Simulation summary

Calculations on LiPdH2 (P4/mmm) (spin-orbit: if heavy) with anisotropic Eliashberg theory in r2SCAN yield an anisotropic Migdal–Eliashberg critical temperature Tc (r²SCAN, SOC-corrected where applicable) of 5.4 K.